Simulation summary

crystal  space group  system  theory  remark  average electron effective mass [m_0]
W2S3Te  -  atomically thin sheet  DFT-r2SCAN  -  0.40
Ge2SSe3  No. 8  -  r2SCAN+rVV10  -  0.52
C6H10Se6  No. 5  pressurized to 6 GPa  r2SCAN+D3(BJ)  -  1.13
Ag3HfF7  R3m  -  DFT-HSE06  -  0.61
SrO2  No. 15  sheared by +0.75% between the [010] and [001] axes  M06-SX  doubtful: the differences between the cells may be largely numerical noise or rounding  0.89
NaHS  No. 26  -  PBEsol+D3(BJ)  -  0.42
In3Al2BP6  No. 156  -  DFT-HSE06  -  0.18
C7H5N3S6  No. 2  -  rVV10  doubtful  2.18
Al4Si2SeS  No. 1  -  DFT-r2SCAN  doubtful  0.29
Cs2CuAuCl6  No. 139  -  DFT-HSE06  -  0.70
ZnAl2O4 spinel  -  -  GLLB-SC  -  0.40
Li2TeI6  No. 148  -  mBJ  doubtful  3.00
Ge4H6Cl10Si4  No. 2  -  GLLB-SC  doubtful  4.67
GaAl3P3Bi  No. 160  -  TPSS  doubtful: the gap is so narrow that the bands may be inverted  0.27
Cs3AuGe4  No. 59  -0.5% uniaxial strain parallel to [010]  DFT-r2SCAN  -  0.69
Rb2ZnSnTe4  No. 121  -1.5% uniaxial strain parallel to [001]  PBEsol+U  -  0.33
Hf2Zr2S7Se  P3m1  +2% uniaxial strain along [0001], other dimensions held  mTASK  -  0.71
Sr4PBiS  No. 107  -  DFT-r2SCAN  -  0.14
C14H8S2  P21/c  on the lattice of C14H8Se2  PBEsol+D3(BJ)  doubtful  2.66
CdCl2  -  atomically thin sheet  DFT-PBEsol  -  0.45
SnC  No. 186  +0.8% uniaxial strain parallel to [11-20]  DFT-PBEsol  -  0.09
CaZrSeO6  P312  +1.6% biaxial strain in the (11-20) plane  GLLB-SC  -  0.73
BiPbF7  P-1  -  DFT (LDA)  -  0.93
NaLiMoO4  No. 82  -  DFT-HSE06  -  2.99